Crystal; Case; Theory; Remark; log₁₀ of the reaction probability per gas-surface collision at 300 °C, without blocking by the layer
the reaction Ti(N(CH3)2)3(Cp)* → Ti(N(CH3)2)3* + (Cp)* on Si-terminated C54-TiSi2(111) precovered with 7.7 CH3 per nm²; 1.82 nm² cell; harmonic transition-state theory on rev-vdW-DF2; "this method missed its lab check on clean surfaces' barriers; the surface itself rearranges; only an estimate, as no saddle converged; may be too fast, as any rise to the separated fragments isn't counted"; -19.1
reaction Ir(hfac)(CO)2* → Ir(CO)2* + hfac* on Ir(211) precovered with 7.7 CO per nm²; 1.82 nm² cell, hfac: hexafluoroacetylacetonate; harmonic transition-state theory on rev-vdW-DF2; "this method missed its lab check on clean surfaces' barriers; only an estimate, as no saddle converged; may be too fast, as any rise to the separated fragments isn't counted"; 0.0
H loss from adsorbed N₂H₄ to give NH₂NH* and H* on Rh(111) after preadsorption of 1.3 C5H5 per nm²; 1.57 nm² of surface per periodic cell; harmonic transition-state theory on r2SCAN+rVV10//rev-vdW-DF2; "the same calculation in rev-vdW-DF2 missed its lab check on clean surfaces' barriers; any barrier to entering the layer is left out; the slab's lower magnetic state isn't used"; 0.0
step CH₃CH₂I* → CH₂CH₂I* + H* on DMBD-precovered Ru(0001) (1.3 DMBD/nm²); 1.59 nm² cell, dmbd: 2,3-dimethylbutadiene; harmonic transition-state theory on optB88-vdW//rev-vdW-DF2; "the same calculation in rev-vdW-DF2 missed its lab check on clean surfaces' barriers; any barrier to entering the layer is left out; may be too fast, as any rise to the separated fragments isn't counted; a reactant or product has no intact minimum; further bonds break past the saddle"; 0.0
chd* → cyclo[CH₂CHCHCHCHCH]* + H* on Mo(110) with 5.3 Br nm⁻² preadsorbed; 1.12 nm² cell, chd: 1,3-cyclohexadiene; harmonic transition-state theory on optB88-vdW//rev-vdW-DF2; "the same calculation in rev-vdW-DF2 missed its lab check on clean surfaces' barriers; the layer rearranges into a higher form than its reference, and a lower one may exist; any barrier to entering the layer is left out; may be too fast, as any rise to the separated fragments isn't counted"; 0.0